Computed values

The etch step (*Si)SiH2F + H(g) → *Si• + SiH3F(g) (H• breaking the last Si-Si back bond) on Si(111):H (1 H per top Si) (1.15 nm² cell) was studied in HSE06-D3(BJ)//r²SCAN+rVV10 with a CCSD(T) cluster correction (remark: not checked against measurements), where its energy of adsorption before reaction (negative = favourable) equals 0.00 eV, its overall reaction energy (isolated reactants to isolated products) equals -1.01 eV, its reaction energy ΔEr (free reactants to adsorbed products, desorption excluded) equals -1.24 eV and its E_des of the gaseous product equals 0.22 eV.
A C atom (bonded to 2 C and 2 Co) of intact adsorbed dicobalt hexacarbonyl tert-butylacetylene on bare (0001) surface of α-Al₂O₃ (coverage 0.73 per nm²) was studied in r²SCAN+rVV10 (remark: a bond of the surface opens), where its smallest bond length d(C–C) equals 1.36 Å, its maximum bond distance r_max(C–C) equals 1.50 Å, its shortest C-Co bond distance equals 1.90 Å, its longest C-Co bond distance equals 2.05 Å and its height h above the top non-H atom of the adsorbate-free slab equals 3.8 Å.
Within r2SCAN, interstitial O near the interface of amorphous ZrO2 on amorphous Al2O3 (3.2 Å into the amorphous ZrO2 from interface 2, bonded to 2 O at charge +2, bonded to 3 Zr at charge -2) (remark: one site in one model; the defect moves or rebonds away from this site; its depth differs with its charge; the same calculation in HSE06 missed its lab check) is found to have a spacing of the (q/q−1) and (q+1/q) charge transition levels, U_eff = ε(q/q−1) − ε(q+1/q), at q = 0 of 0.58 eV and a spacing of the (q/q−1) and (q+1/q) charge transition levels, U_eff = ε(q/q−1) − ε(q+1/q), at q = -1 of -0.11 eV.
Within r²SCAN with HSE06 band edges, the point defect Agᵢ in cubic Al₃InP₄ (P4̄3m) (an ordered alloy) (remark: a lower state may be missing) is found to have an upper limit of the stable charge-state range of 1 e and a lowest charge state that is stable of 0.00 e.
The point defect Na_Si in sinoite (disilicon dinitride oxide) (in the growth that favours it most, with chemical potentials relative to the elements of -1.18 eV for Na and -1.6 eV for Si) was studied in r²SCAN with HSE06 band edges (remark: not converged with the cell's size; not checked against measurements), where its formation energy at the VBM for charge state -1 equals 11.21 eV.
The Al_Si–Hᵢ pair in low quartz (silicon(IV) oxide) (net spin 0 μB at charge 0 and 1 μB at charge -1) was studied in r2SCAN (remark: one charge is never the lowest (negative U); this method missed its lab check), where its acceptor ionization energy (0/1-) equals 6.21 eV and its (0/1-) defect level below the bottom of the conduction band equals 0.40 eV.
polar orthorhombic (Pca21) HfO2 with Y on 6.25% of the cation sites and H on 3.12% of the anion sites (stress-free, one quasi-random Hf30Y2O62H2 cell, uniform polarization reversal with the polar and spacer layers swapping roles) was studied in PBEsol (remark: the same calculation in r2SCAN+rVV10 missed its lab check; another path to the same state is lower; real films switch at far lower fields), where its Ec (intrinsic, max. path slope, forward) equals 17.4 MV/cm and its Ec (intrinsic, max. path slope, backward) equals 14.0 MV/cm.
Within RPBE on rescaled r²SCAN geometries, a free-standing 0.75 nm thick (100) film of OsAl (Pm-3m) (5 atomic layers, both faces Al-terminated, 300 K, current along [011]) (remark: not checked against measurements) is found to have a G_ball/W of 5.40 G₀/nm, an area-specific ballistic conductance G_bal/A of 0.552 ×10¹⁵ S/m², a ballistic conductance per unit area relative to bulk of 0.414 and a conductivity normalised by its bulk value at the same constant τ of 0.412.
Within r²SCAN + one-dimensional multiphonon theory with HSE06 coupling, Si on N's site next to interstitial H in beta-Si3N4 (P63/m) (on the N site with 3 Si neighbours at a mean 1.74 Å, net spin 1 μB at charge -1 and 0 μB at charge -2, in a metastable form at charge -1) (remark: one charge is never the lowest (negative U); the pair isn't bound at some charges; depends on where the coupling is taken; such values missed their lab check badly, and real capture can be far faster) is found to have a direct MPE electron capture cross section at room temperature (initial charge -1) of 7.9e-19 cm².
Within r²SCAN+rVV10//rev-vdW-DF2, CO₂ on CO-precovered Rh(211) (5.6 CO/nm²) (1.07 nm² cell) (remark: the same calculation in rev-vdW-DF2 missed its lab check on clean surfaces; the slab's lower magnetic state isn't used; it binds differently on the clean surface) is found to have a change in adsorption energy relative to the clean surface (positive = weaker binding) of 0.62 eV.
the gas-phase protolysis Mo(CH2CHCH2)Cp(CO)2 + HN(CH3)2 → Mo(N(CH3)2)Cp(CO)2 + CH3CHCH2 was studied in ωB97M-V//ωB97X-D3(BJ) (remark: this method missed its lab check on transition metals' reaction enthalpies), where its ΔrH(298 K) equals 43.6 kJ/mol, its reaction free energy ΔG at 100 °C and 1 bar equals 37.1 kJ/mol, its reaction free energy ΔG at 200 °C and 1 bar equals 35.6 kJ/mol, its reaction free energy ΔG at 300 °C and 1 bar equals 34.1 kJ/mol and its reaction free energy ΔG at 400 °C and 1 bar equals 32.6 kJ/mol.
thorium diffusion along the Σ=5 (001) twist boundary of face-centred cubic Ir was studied in PBEsol (remark: the same calculation in r2SCAN missed its lab check), where its diffusion barrier of the Th_IrV_Ir pair along [310] equals 4.65 eV and its diffusion barrier of the Th_IrV_Ir pair along [1̄30] equals 4.65 eV.